First-principles data

1. In2Ag4Ba3 in #12: DFT (PBEsol) volume 28.9 Å³ per atom
2. Pb3MgS2Se2 in #160, (11-20)-oriented surface, 8.2 Å thick film: HSE06 hybrid DFT calculated band gap 2.17 eV
3. VN in #109, Mn_{V}, 1-in-18 replacement: PBEsol+DMFT largest lasting moment of a d shell in the paramagnet 1.679 μB, largest instantaneous moment of a d shell 2.410 μB
4. YSc3C2S2 in P3m1, neutral C-on-S antisite (next to 6 Sc), 32-atom cell, from the pure elements: PET-OMAD-S (machine-learned potential) defect formation energy 5.98 eV
5. Ni2Ca3Sr5S12 in #155: r2SCAN meta-GGA volume 22.9 Å³ per atom
6. In4Sr2O7N in #1, near configuration: r²SCANh (remark: doubtful) calculated widest gap near the Fermi level 1.328 eV
7. CuZnF5 in C2/c, O substituting for F (site 1 of 3), 1 in 20: B3LYP (remark: not the ground state; doubtful: the result may have an error that comes from the set-up or the analysis) calculated widest gap near the Fermi level 2.278 eV
8. Al2SrS4 in #66, Sr_{Al}^{×}, 28-atom cell, chemical potentials of the pure elements: r2SCAN meta-GGA defect formation energy 1.34 eV
9. TiMo2TaSi4 in Pmm2: DFT (PBEsol) density of states within about 0.4 eV of the Fermi level 0.489 states/eV per atom
10. In3GaAs4 in Amm2, Al substituting for Ga, 1 in 4: r²SCAN+D3(BJ)-ATM substitution energy -0.36 eV
11. CuNiCo2 in #119, (100)-oriented surface, 3.5 Å thick film: r2SCAN meta-GGA net moment 1.14 μB per atom
12. ZnHg2S2Se in #8, P_{S} (site 4 of 4), 1-in-12 replacement: DFT (PBEsol) substitution energy 1.61 eV
13. Ga3AlP4 in I-42m, Se substituting for P, 1 in 16: DFT (PBEsol) substitution energy 0.66 eV
14. CoAgCl3, V_{Ag}^{×} in a sheet, supercell of 20 atoms: r2SCAN meta-GGA (remark: not the ground state) height between the outermost atoms 7.927 Å, mean outward shift of the defect site's first shell of neighbours -0.101 Å, largest shift of a host atom 0.263 Å
15. IrCuAl2 in Cmme, neutral Al-on-Cu antisite, 32-atom cell: optB88-vdW density of states within about 0.4 eV of the Fermi level 0.231 states/eV per atom
16. Pt3S2O2 in #208: LAK (remark: doubtful: it includes the strain energy of another functional's geometry) energy of mixing from Pt3O4 and Pt3S4 in the Pm-3n structure 209.5 meV/atom
17. Pt2Cu5Zn in Pbam, Mn substituting for Cu (site 3 of 3), 1 in 20: HLE17 density of states within about 0.4 eV of the Fermi level 0.223 states/eV per atom, spin polarisation near the Fermi level -9.35 %, net spin moment of the cell 4.557 μB, largest spin moment on one atom 4.181 μB
18. Ca3AsClBr2 in #123, Cl_{As}^{×}, supercell of 28 atoms: r2SCAN meta-GGA mean outward shift of the defect site's first shell of neighbours 0.133 Å, largest shift of a host atom 0.162 Å
19. TaHfC2 in #129, (001)-oriented surface, 9.0 Å thick film: HSE03 calculated band gap 0.00 eV
20. Zr3S4Se2 in P-3m1, V substituting for Zr (next to 6 S), 16.7% V: rVV10 calculated gap between filled and empty levels 0.000 eV
21. Sc2GaAl3N6 in P4mm, In substituting for Al (site 3 of 3), 1 in 12: OFR2 (remark: doubtful: it includes the strain energy of another functional's geometry) substitution energy 3.07 eV
22. Co3MoSi3Ge in #1: r2SCAN meta-GGA mean distance from Ge to its 13 nearest neighbours 2.653 Å
23. VO in #129, (100)-oriented surface, 7.0 Å thick film: WC density of states within about 0.2 eV of the Fermi level 0.804 states/eV per atom
24. NbNi3 in P63/mmc, (10-10) surface, 8.8 Å film: r2SCAN meta-GGA density of states within about 0.2 eV of the Fermi level 0.485 states/eV per atom
25. Ga3Au4La2Si in #21: HSE06 hybrid DFT density of states within about 0.4 eV of the Fermi level 0.405 states/eV per atom
26. Mg2Au4AgAl in R-3m, neutral Mg vacancy, 32-atom cell, from the pure elements: r²SCAN+SOC (remark: doubtful: it includes the strain energy of another functional's geometry) defect formation energy 1.46 eV
27. BiSb3Te6 in #11: MS0 (remark: doubtful: it includes the strain energy of another functional's geometry) energy of formation -0.08 eV per atom
28. Zn5Cd2S6Se in #160, V_{S}^{×} (site 5 of 6), 42-atom cell, chemical potentials of the pure elements: PET-OMat-S+D3(BJ) (machine-learned potential) defect formation energy 3.21 eV
29. Ir5CuAl4 in P4/mmm, (110) surface, 4.2 Å film: DFT (PBEsol) work function 5.05 eV
30. In2Sn5 in Immm, (100) surface, 6.7 Å film: HSE06 hybrid DFT work function 4.09 eV
31. 15R-SiC, Re_{Si} (site 4 of 5), 1-in-35 replacement: r²SCAN+D3(BJ) net spin moment of the cell 1 μB, largest spin moment on one atom 0.523 μB
32. PbAgCs2Cl6 in #87, Ag_{Cl}^{×}, supercell of 40 atoms: HSE12s density of states within about 0.4 eV of the Fermi level 0.127 states/eV per atom